DFT results

compound & symmetry & theory & cell volume per atom [Å^3/atom] \\
\hline
hexagonal GaNiW & P-62m & GGA-PBEsol & 13 \\
rhombohedral WVZr$_{2}$ & R-3m & HSEsol & 18 \\